Simulation summary

ZnAs₂Te (space group R3m), +1% (0001) biaxial strain, out-of-plane dimension fixed
functional: v2-sregTM
computed smallest direct gap: 0.706 eV

21H-silicon carbide, (0001)-plane biaxial strain: +2%
functional: HSE06
computed smallest direct gap: 3.662 eV
hole mass (harmonic mean over directions): 0.542 m_e
energy relative to the unstrained cell: 15.47 meV/atom
mean in-plane stress, positive in tension: 11.60 GPa
lab value: unstrained SiC (4H, P63mc): hole mass = 1 m_e (300 K); unstrained SiC (cubic, F-43m): smallest direct gap = 6.0 eV (300 K)